[vdW-DF-C09] cubic BaPdP in P2₁3, B substitutional on P (B_P), 1 out of 16 (remark: doubtful: it includes the strain energy of another functional's geometry): substitution energy = 2.21 eV
[optPBE-vdW] hexagonal Sc₄As₃Te in P6₃/mmc, Bi substitutional on As (Bi_As) (site 1 of 2), Bi doping level: 16.7%: density of states within about 0.4 eV of the Fermi level = 0.397 states/eV per atom